Computed values

Compound  System  Method  Remark  Result
a-InZnO (In:Zn = 1:2)  Zn atom (bonded to 4 O; 2.54 Å from the defect) at interstitial H (charge +1; as a hydroxyl; nearest metals Zn at 2.4 Å, Zn at 2.5 Å, In at 2.7 Å, In at 2.7 Å and Zn at 3.0 Å)  LAK on r2SCAN geometries  such values missed their lab check; a learned potential made the glass  ⁶⁷Zn quadrupolar coupling constant C_Q -20.7 MHz
a-GaZnO (Ga:Zn = 1:2)  Zn atom (bonded to 5 O; 3.78 Å from the defect) at interstitial H (charge -1; as a hydroxyl; nearest metals Ga at 2.3 Å, Zn at 2.4 Å, Ga at 2.6 Å, Ga at 2.7 Å and Zn at 2.8 Å)  HSE06 on r2SCAN geometries  such values missed their lab check; a learned potential made the glass; it may ionize in a larger cell; metals trap two of the electrons, and in HSE06 such forms are almost never as stable as charge +1  ⁶⁷Zn quadrupolar coupling constant C_Q 13.5 MHz
amorphous In-Ga-Zn oxide (In:Ga:Zn = 2:1:3)  Zn atom (bonded to 4 O; 3.35 Å from the defect) at an O vacancy holding two H (charge +2; as one H on metal and a hydroxyl; the missing O was bonded to 4 In; nearest metals In at 2.2 Å, In at 2.2 Å, In at 2.5 Å, Zn at 3.0 Å and In at 3.1 Å)  r2SCAN  such values missed their lab check; a learned potential made the glass; includes a lasting rearrangement of the glass  ⁶⁷Zn quadrupolar coupling constant C_Q 20.3 MHz; quadrupolar asymmetry parameter η_Q 0.60
a-GaZnO (Ga:Zn = 1:5)  Zn atom (bonded to 5 O; 3.50 Å from the defect) at an O vacancy with one H 2.4 Å away (charge -1; as H on metal; the missing O was bonded to 4 Zn; the metals nearest to the vacant site are Zn at 1.6 Å, Zn at 1.6 Å, Zn at 1.8 Å, Zn at 2.3 Å and Zn at 3.2 Å)  r2SCAN  such values missed their lab check; a learned potential made the glass; the structure isn't a minimum in HSE06; it may ionize in a larger cell; metals trap two of the electrons, and in HSE06 such forms are almost never as stable as charge +1  ⁶⁷Zn quadrupolar coupling constant C_Q 6.7 MHz; quadrupolar asymmetry parameter η_Q 0.43